Calculated properties

compound & symmetry & system & functional & result \\
\hline
MoHfN$_{2}$ & P$\bar{6}$m2, No. 187 & +1.5% biaxial strain in the (11-20) plane, other dimensions held & GGA-PBEsol & density of states within about 0.2 eV of the Fermi level 0.625 states/eV per atom; energy relative to the unstrained cell 9.754 meV/atom; mean in-plane stress, positive in tension 10.06 GPa \\
CrMo$_{2}$VN$_{4}$ & P$\bar{6}$m2, No. 187 & +1.8% shear strain between [11-20] and [0001] & WC & density of states within about 0.2 eV of the Fermi level 0.464 states/eV per atom \\